La6PSb5 (C2/m) was studied in r²SCAN, where its minimum nearest-neighbour distance equals 3.126 Å.

In2Ga2N3As (Cm) was studied in GGA-PBEsol, where its minimum nearest-neighbour distance equals 1.989 Å.

Within GGA-PBEsol, monoclinic CsHgFCl₂ (P2₁/m, #11) is found to have a minimum nearest-neighbour distance of 2.111 Å.

monoclinic Mn₂Fe₃Pd (C2/m, #12) was studied in GGA-PBEsol (remark: doubtful), where its minimum nearest-neighbour distance equals 2.439 Å.